GGA-PBEsol predicts that Co6BaAs4 (space group I4/mmm, No. 139) has an elastic constant C33 of 156.5 GPa, an elastic constant C44 of 67.47 GPa, a Poisson's ratio (Hill average) of 0.276, a longitudinal speed of sound in a polycrystal of 5.178 km/s, a transverse speed of sound in a polycrystal of 2.882 km/s and an elastic Debye temperature of 385.7 K.